Task: estimate the ωB97M-V//r²SCAN+rVV10 result for the reaction Ru(PhEt)(Et-chd) → Ru(PhEt)* + Et-chd (Ru(PhEt)(Et-chd) = (1-ethyl-1,4-cyclohexadiene)(ethylbenzene)ruthenium) on clean a-HfO₂ surface (surface cell area 1.19 nm²) (remark: r2SCAN+rVV10 missed its lab check on barriers; a lower path may exist; crowded by its periodic images; one patch of a glass that a learned potential made).
Answer: activation barrier (from the adsorbed state) 1.63 eV and transition-state energy (relative to the separated reactants) -0.22 eV

Q: What does optB88-vdW//r²SCAN+rVV10 give for the reaction O-H* + MoCp2H2 → O-MoH2(C5H5)* + CpH (MoCp2H2 = bis(cyclopentadienyl)dihydridomolybdenum) on amorphous Ta₂O₅ film surface with an areal OH density of 4.7/nm² (surface cell area 1.27 nm²) (remark: r2SCAN+rVV10 missed its lab check on barriers; one patch of a glass that a learned potential made; the slab has a lower form)?
A: The activation barrier (from the adsorbed state) is 2.10 eV and the transition-state energy (relative to the separated reactants) is 0.64 eV.

Q: What does r²SCAN+rVV10 give for the reaction C2H3O2* + H2 → AcOH + H* at a full inhibitor layer of acetic acid (bound by AcOH + OH* → C2H3O2* + H2O; 4.1 per nm²) on amorphous MoO3 with 4.1 OH per nm² (a model of molybdenum's native oxide) (1.46 nm² cell) (remark: this method missed its lab check on layers' densities and losses; from a constrained structure, not a true saddle; one patch of a glass that a learned potential made; the reference surface relaxed to a lower form)?
A: The activation barrier (from the adsorbed state) is 1.27 eV and the transition-state energy (relative to the separated reactants) is 1.20 eV.

Task: estimate the optB88-vdW//r²SCAN+rVV10 result for the reaction MoO2Br* + H2 → (MoO2Br·H2)* (with its H-H bond parted) on hydroxylated monoclinic ZrO₂(1̄11), with 4.5 bridging OH per nm², carrying the product of O-H* + MoO₂Br₂ → O-MoO₂Br* + HBr (surface cell area 1.33 nm²) (remark: not checked against measurements).
Answer: activation barrier (from the adsorbed state) 1.81 eV and transition-state energy (relative to the separated reactants) 1.63 eV

Task: estimate the r²SCAN+rVV10 result for the reaction Si-H* + SiH3Cl → Si-Cl* + SiH4 on Si0.5Ge0.5(100)-(2×1), with one H on each dimer atom (1.22 nm² cell) (remark: this method missed its lab check on barriers; one random arrangement of the alloy).
Answer: activation barrier (from the adsorbed state) 1.68 eV and transition-state energy (relative to the separated reactants) 1.41 eV

Q: What does optB88-vdW//r²SCAN+rVV10 give for the reaction Si-H* + HfCp(NMe2)3 → Si-Hf(NMe2)3* + CpH (HfCp(NMe2)3 = (cyclopentadienyl)tris(dimethylamido)hafnium) on H-terminated Si(110) (one H per top-layer Si atom) (surface cell area 1.25 nm²) (remark: r2SCAN+rVV10 missed its lab check on barriers)?
A: The activation barrier (from the adsorbed state) is 2.18 eV and the transition-state energy (relative to the separated reactants) is 1.35 eV.

Q: What does RPBE//r²SCAN+rVV10 give for the reaction C8H20NSi* + H2O → SiMe2(nBu)(NMe2) + OH* at a full inhibitor layer of butyl(dimethylamino)dimethylsilane (bound by SiMe2(nBu)(NMe2) → SiC8H20N* + ½ H2; 1.9 per nm²) on bare Ru(0001) (1.57 nm² cell) (remark: r2SCAN+rVV10 missed its lab check on layers' densities and losses)?
A: The activation barrier (from the adsorbed state) is 1.06 eV, the transition-state energy (relative to the separated reactants) is 1.33 eV, the reaction energy (from the separated reactants to the adsorbed products) is 0.39 eV, the reaction energy (from the separated reactants to the separated products) is -1.20 eV and the desorption energy of the gaseous product is -1.59 eV.

Task: estimate the rev-vdW-DF2//r²SCAN+rVV10 result for the reaction Ru(EtCp)(NC4H4) → Ru(NC4H4)* + EtCp* (Ru(EtCp)(NC4H4) = (ethylcyclopentadienyl)(pyrrolyl)ruthenium) on bare cubic TaN(100), distorted (1.54 nm² cell) (remark: r2SCAN+rVV10 missed its lab check on barriers; a higher saddle may lie on the way; a structure isn't fully relaxed; crowded by its periodic images; its electronic state is in doubt; the adsorbed molecule has a nearly broken bond; the ideal slab's distortion is peculiar to this cell).
Answer: activation barrier (from the adsorbed state) 1.45 eV

Q: What does r²SCAN+rVV10 give for the reaction Ru(EtCp)2 → Ru(EtCp)* + EtCp* (Ru(EtCp)2 = bis(ethylcyclopentadienyl)ruthenium) on H-terminated Co(0001) with one H atom in every fcc hollow (surface cell area 0.84 nm²) (remark: this method missed its lab check on barriers; a higher saddle may lie on the way; an unconfirmed saddle; crowded by its periodic images)?
A: The activation barrier (from the adsorbed state) is 2.22 eV.

Q: What does r²SCAN+rVV10 give for the reaction C11H19O2* + H2O → Hthd + OH* at a full inhibitor layer of 2,2,6,6-tetramethyl-3,5-heptanedione (enol) (bound by Hthd + NH2* → C11H19O2* + NH3; 1.7 per nm²) on a-Si₃N₄ slab terminated by NH₂ (4.3 nm⁻²) and NH (4.3 nm⁻²) (surface cell area 1.16 nm²) (remark: this method missed its lab check on layers' densities and losses; crowded by its periodic images; its edge-sharing tetrahedra may be unusually reactive; one patch of a glass that a learned potential made; the slab has a lower form)?
A: The activation barrier (from the adsorbed state) is 0.93 eV.

Task: estimate the ωB97M-V//r²SCAN+rVV10 result for the reaction MoOCl4 → MoOCl4* (with its Mo=O added across a bond of the surface's Si, which opens) on (101) surface of α-cristobalite SiO₂ with an areal chlorine density of 4.9 nm⁻² (surface cell area 1.63 nm²) (remark: r2SCAN+rVV10 missed its lab check on barriers).
Answer: activation barrier (from the adsorbed state) 2.57 eV and transition-state energy (relative to the separated reactants) 2.02 eV

Task: estimate the optB88-vdW//r²SCAN+rVV10 result for the reaction HfCp2Me2 → Hf(C5H5)2Me* + Me* (HfCp2Me2 = bis(cyclopentadienyl)dimethylhafnium) on bare Mo(110) (1.12 nm² cell) (remark: r2SCAN+rVV10 missed its lab check on barriers; a higher saddle may lie on the way; a lower path may exist; other bonds change too; the adsorbed molecule has a nearly broken bond).
Answer: activation barrier (from the adsorbed state) 0.00 eV

Task: estimate the optB88-vdW//r²SCAN+rVV10 result for the reaction Ru(EtCp)2 → C14H17Ru* + H* (by C-H scission; Ru(EtCp)2 = bis(ethylcyclopentadienyl)ruthenium) at a full inhibitor layer of aniline (bound by aniline → C6H6N* + ½ H2; 3.9 per nm²) on bare Cu(100) (1.01 nm² cell) (remark: not checked against measurements; crowded by its periodic images).
Answer: activation barrier (from the adsorbed state) 2.97 eV

Q: What does r²SCAN+rVV10 give for the reaction Ru(EtCp)(C7H8)* + H2 → RuH(C7H8)* + EtCpH on wurtzite CoO(0001) with 5.7 bridging OH per nm² (a model of cobalt's native oxide), carrying the product of Ru(EtCp)2 → C14H17Ru* + H* (by C-H scission, and then H2O leaves to the gas, taking the surface's OH with it) (surface cell area 1.40 nm²) (remark: not checked against measurements; a higher saddle may lie on the way; a lower path may exist; a spin crossing wasn't calculated; the precursor's own reaction is doubtful)?
A: The activation barrier (from the adsorbed state) is 1.62 eV and the transition-state energy (relative to the separated reactants) is 1.52 eV.

Task: estimate the r²SCAN+rVV10 result for the reaction Mo(cht)(CO)3 → C10H7MoO3* + H* (by C-H scission, on the surface's metal atoms; Mo(cht)(CO)3 = tricarbonyl(cycloheptatriene)molybdenum) at a full inhibitor layer of acetylacetone (enol) (bound by Hacac → C5H7O2* + ½ H2; 3.4 per nm²) on bare TiN(100) surface (surface cell area 1.78 nm²) (remark: not checked against measurements; from a constrained structure, not a true saddle; its electronic state is in doubt).
Answer: activation barrier (from the adsorbed state) 4.93 eV

Q: What does r²SCAN+rVV10 give for the reaction C3H7O* + H2O → iPrOH + OH* at a full inhibitor layer of isopropanol (bound by iPrOH → C3H7O* + ½ H2; 4.0 per nm²) on clean W(110) surface (surface cell area 1.48 nm²) (remark: this method missed its lab check on layers' densities and losses; includes a rearrangement of the surface; the top comes before the co-reactant splits)?
A: The activation barrier (from the adsorbed state) is 0.25 eV.